DFT results

Crystal	Space group	Functional	Remark	Total magnetic moment per atom [μB per atom]
tetragonal tin(II) fluoride	-	r2SCAN+rVV10	-	0.00
AlSeI	No. 29	HSE06+D3	-	0.00
TlCrTe2	P-3m1	r2SCAN+rVV10	the magnetic order is undecided	0.00
Mn6Ir2N	P4/mmm	PBE	-	0.00
CuIr	No. 187	r2SCAN	-	0.27
BiYTe$_{3}$	No. 166	r2SCAN+rVV10	-	0.00
Be$_{4}$Pt$_{8}$Ca	No. 139	PBE	-	0.00
FeLuGd$_{2}$O$_{6}$	No. 36	r2SCAN	-	0.90
Y$_{2}$O$_{2}$BrCl	No. 99	r2SCAN	-	0.00
Sr3BiCrO3	P63/m	r2SCAN	-	0.00
N$_{3}$S$_{5}$HO$_{4}$	No. 1	r2SCAN	-	0.00
Co$_{3}$Tl$_{2}$O$_{8}$	No. 166	r2SCAN	the magnetic order is undecided	0.08
Fe4Pd3H3	R3	r2SCAN	-	1.24
lithium hexafluoroantimonate(V)	No. 148	r2SCAN+rVV10	-	0.00
La$_{4}$O$_{3}$N$_{2}$	No. 63	PBE	-	0.00
CaP2N4	Ama2	r2SCAN	-	0.00
Sn$_{4}$TlCs$_{3}$	No. 160	PBE	-	0.00
Sr2AuH6	I4/mmm	PBEsol	-	0.00
Co$_{4}$KS$_{4}$	No. 87	r2SCAN	-	0.00
TbCuS2	P21/c	r2SCAN	4f moments left out	0.00
Al$_{4}$La$_{3}$	No. 71	r2SCAN	-	0.00
Pd$_{2}$MnF$_{6}$	No. 136	r2SCAN+U	-	0.00
Mo$_{9}$H$_{11}$	No. 166	r2SCAN	-	0.00
V$_{2}$NbB$_{6}$	No. 191	PBE	-	0.00
BaReO4	I41/a	r2SCAN	-	0.00
Al(SO4)F	Pna21	HSE06	-	0.00
MgEuSiO$_{4}$	No. 82	r2SCAN	-	1.00
PbNiLu	No. 62	r2SCAN	-	0.00
V$_{2}$Li$_{3}$Si$_{2}$O$_{10}$	No. 8	r2SCAN+U	the magnetic order is undecided	0.00
BaLaCuFeO5	Pmmm	r2SCAN+U	-	0.00
Ga$_{5}$CoHf	No. 123	r2SCAN	-	0.00
lithium rhodanide	No. 62	PBE	-	0.00